DFT results

formula	space group	case	method	volume [Å³ per atom]
ordered Ta0.5Nb0.5As0.5P0.5	Pc	(010) biaxial strain, ε = -1.6%	GGA-PBE	16.4
CPb9	I-4	-	GGA-PBEsol	30.2
Nb5P6	P63/mcm	-	GGA-PBE	17.0
VNbTa4C2N4	P3m1	-	MACE-MPA-0 (machine-learned potential)	10.7